First-principles data

According to HSE06 on r2SCAN geometries, an O atom (bonded to 1 In and 2 Ga; 2.69 Å from the defect) at an O vacancy holding one H (charge +1; as H on metal; the missing O was bonded to 2 In and 1 Zn; nearest metals Zn at 2.1 Å, In at 2.1 Å, In at 2.1 Å, Ga at 3.0 Å and Zn at 3.5 Å) in amorphous InGaZnO4 (cooled at 3 K/ps) (remark: such values missed their lab check; a learned potential made the glass) has a ¹⁷O quadrupolar coupling constant C_Q of 4.80 MHz.

At the r2SCAN+rVV10 level, the reaction O-H* + HfCpCl3 → O-Hf(C5H5)Cl2* + HCl (HfCpCl3 = trichloro(cyclopentadienyl)hafnium) at a full inhibitor layer of acetic acid (bound by AcOH + OH* → C2H3O2* + H2O; 3.4 per nm²) on a-SiO₂ (4.1 OH/nm²) (1.45 nm² supercell) (remark: not checked against measurements; one patch of a glass that a learned potential made; the separated products may be too high; the slab has a lower form) shows a reaction energy to the fully separated products, referenced to the separated reactants of 0.26 eV.